Simulation summary

rev-vdW-DF2 gives the CHCHCHC/Ni(111) adsorption system a shortest C–Ni bond length between adsorbate and surface of 1.79 Å, a maximum C-C bond length within the adsorbate of 1.45 Å and a r_max(C–H), adsorbate-internal bonds of 1.13 Å.

rev-vdW-DF2 predicts that COH on δ-Ni2Si(100), Ni-terminated, in the b < a < c axis setting has a shortest C–Ni bond length between adsorbate and surface of 1.89 Å, a shortest C–Si bond length between adsorbate and surface of 2.16 Å, an adsorbate C–O bond length of 1.34 Å and an adsorbate O–H bond length of 0.98 Å.

r²SCAN+rVV10 gives CF3COOH on an initially clean (110) surface of NiAl (molecular adsorption, coverage 1.08 nm⁻²) a shortest bond from adsorbate C to surface Ni of 1.96 Å, a shortest bond from adsorbate O to surface Al of 1.80 Å, a largest C-O bond length change, adsorbed minus free molecule of 0.223 Å, a largest C-F bond length change, adsorbed minus free molecule of 0.017 Å and a largest C-C bond length change upon adsorption of -0.012 Å.